First-principles data

Q: What does DFT (PBEsol) give for Ti₂WPdSi₄ (Pm)?
A: The avg. NN distance at the Pd site (3 neighbors) is 2.451 Å.

Q: What does DFT (PBEsol) give for Ta3PdSi4 (Pm)?
A: The avg. NN distance at the Pd site (3 neighbors) is 2.385 Å.